formula  symmetry  theory  remark  net magnetic moment μ [μB/atom]
Ti2O3(SO4)  C2/m, monoclinic  HSE06 hybrid DFT  -  0.00
Ac2ZnNiO5  Ima2, orthorhombic  r2SCAN+U  -  0.00
La3Pt3Bi4  I-43d, cubic  GGA-PBE  -  0.00
TiW2Os  F-43m, cubic  GGA-PBE  -  0.00
Cs2NiAs2  Cmcm, orthorhombic  r2SCAN+rVV10  -  0.00
KTaBr3Cl3  R3m  HSEsol  -  0.00
GeH4  P21/c, monoclinic  r2SCAN+D4  -  0.00
BaMgTe2  P2/m, monoclinic  HSEsol  -  0.00
Li4NiCr3O8  C2/m, monoclinic  r2SCAN meta-GGA  the magnetic order is undecided  0.25
TaBS  P-3m1, trigonal  r2SCAN+rVV10  -  0.00
Cs4Cu4Se5  C2/m, monoclinic  r2SCAN meta-GGA  -  0.02
TbAu2Pb5  P4/nmm  r2SCAN meta-GGA  4f moments left out  0.00
VRh3  P63/mmc, hexagonal  r2SCAN meta-GGA  -  0.00
PdPtRh2Te4  P-3m1, trigonal  r2SCAN+rVV10  -  0.00
AgBeP  P4/nmm, tetragonal  r2SCAN+rVV10  -  0.00
LiRhGa2  Fm-3m, cubic  r2SCAN meta-GGA  -  0.00
Mg2SeS  I-42d  HSE06 hybrid DFT  -  0.00
BeV2O4  Fd-3m, cubic  GGA-PBE  -  0.00
LaSb3F12  P1, triclinic  r2SCAN+D3  -  0.00
GdLuCu2Se4  P21/m, monoclinic  r2SCAN+rVV10  -  0.00
MnFeNi4Ga2  R-3m, rhombohedral  r2SCAN meta-GGA  -  1.08
SiF4  I-43m  rev-vdW-DF2  -  0.00
NiBe4B  R3m, rhombohedral  r2SCAN meta-GGA  -  0.00
Na3VSe4  I-43m, cubic  r2SCAN+rVV10  -  0.00
CsZn2PS  I4mm  r2SCAN+rVV10  -  0.00
LiBe5H11  C2221, orthorhombic  r2SCAN meta-GGA  -  0.00
TlAgS  P21/m, monoclinic  r2SCAN+rVV10  -  0.00
ZnHfNb2O8  P2, monoclinic  r2SCAN meta-GGA  -  0.00
ScAuGe  P63mc  r2SCAN meta-GGA  -  0.00
LiBeN  P21/c  r2SCAN meta-GGA  -  0.00
U4Ru7Sb6  Im-3m  GGA-PBE  -  0.00
Rb2AgIrBr6  Fm-3m  r2SCAN meta-GGA  -  0.00